| crystal | space group | theory | remark | result |
|---|---|---|---|---|
| Ag3In4 | C2/m | TM | - | calculated E_gap 0.00 eV |
| SrMnTeO6 | P312 | SCAN+rVV10 | - | hole effective mass (harmonic mean over directions) 2.704 m_e; largest atomic spin magnetic moment 2.712 μB |
| CaCo2Sn2 | I4/mmm | GGA-PBEsol | without LO-TO splitting | highest phonon wavenumber at q = 0 (without LO–TO splitting) 259 1/cm |
| C9H3BCl4F2N2 | P-1 | r²SCAN+D3(BJ) | - | longest N bond length in the first coordination shell 1.570 Å |